Calculations on a neutral In-site vacancy (V_{In}) in ordered In0.5Ga0.5N (P-4m2) (32 atoms/cell) with DFT-r2SCAN yield a total magnetic moment per cell of 3 μ_B and a maximum site-projected spin moment of 0.257 μ_B. With DFT-HSE06, we obtain for an I-for-S substitution (I_{S}) (site 3 of 4) in ordered In0.25Ga0.75S (P3m1) (1-in-16 replacement) (remark: doubtful) a total magnetic moment per cell of 0.493 μ_B and a maximum site-projected spin moment of 0.042 μ_B. With AM05, we obtain for a Hf-for-Sc substitution (Hf_{Sc}) (site 1 of 2) in ordered ScGa0.5Al0.5O3 (R3) (1-in-8 replacement) (remark: doubtful) a total magnetic moment per cell of 0.347 μ_B and a maximum site-projected spin moment of 0.037 μ_B. Calculations on neutral antisite Sb on the S sublattice (Sb_{S}) in Sb2SSeI2 (Pmn21) (24 atoms/cell) with DFT (LDA) (remark: doubtful: the moment doesn't fit the electron count, so bands are partly filled on this k-mesh) yield a total magnetic moment per cell of 0.737 μ_B and a maximum site-projected spin moment of 0.232 μ_B. With r2SCAN+D3(BJ), we obtain for an As-for-S substitution (As_{S}) (site 3 of 3) in ordered SnS1.5Se0.5 (P3m1) (1-in-12 replacement) (remark: doubtful: the moment doesn't fit the electron count, so bands are partly filled on this k-mesh) a total magnetic moment per cell of 0.854 μ_B and a maximum site-projected spin moment of 0.185 μ_B. With PW91, we obtain for a neutral Si vacancy (site 4 of 7) in Ge5Si7 (P3m1) (48-atom cell) (remark: doubtful) a total magnetic moment per cell of 0.223 μ_B and a maximum site-projected spin moment of 0.015 μ_B. Calculations on a Mo-for-In substitution (Mo_{In}) in GaInO3 (R3c) (Mo doping level: 25%) with DFT-PBEsol yield a total magnetic moment per cell of 2.92 μ_B. With DFT-PBEsol, we obtain for a N-for-O substitution (N_{O}) (site 3 of 4) in caesium hydrogen sulphate (P21/c) (1-in-16 replacement) a total magnetic moment per cell of 1 μ_B.